r2SCAN+rVV10 predicts that Ga replacing Pt (next to 5 Se and 1 Te) in Pt2 Se7 Te1 Ti2 (Pm) (substituted fraction x = 1/4) has a density of states within about 0.4 eV of the Fermi energy of 0.412 states/eV per atom.
DFT-PBEsol gives Ta1 V5 (P2/m) a volume per atom of 14 Å^3/atom.
DFT-r2SCAN predicts that a neutral Na vacancy defect in sodium hydrogen difluoride (Pnnm) (32-atom simulation cell) has a computed width of the largest electronic gap close to EF of 8.118 eV and a computed electronic gap between occupied and empty levels of 0.000 eV.
DFT-PBEsol gives S replacing O (next to 1 Ge, 1 Hf and 1 Sn) in Ge2 Hf1 O8 Sn1 (C2/m) (substituted fraction x = 1/24) a ΔE_sub of 4.7 eV.
optB88-vdW gives a (112̄0) slab of Cl6 Cs1 In1 Mn1 (P312) (film thickness 9.8 Å) a maximum local spin moment of 4.606 Bohr magnetons.
DFT-PBEsol predicts that a (110) slab of Ga3 Mn1 Ni2 (P4/mmm) (film thickness 3.9 Å) has a vacuum work function of 4.6 eV.
MACE-MPA-0 (machine-learned potential) gives Cs2 I6 K3 Na1 (Cm) a shear sound speed (polycrystalline) of 1.222 km/s and a Debye temperature derived from elastic moduli of 111.7 K.
r2SCAN+SOC predicts that As2 Cd1 Cu5 S6 Se2 (Pm) (long dopant–dopant distance) has a density of states within about 0.4 eV of the Fermi energy of 0.288 states/eV per atom.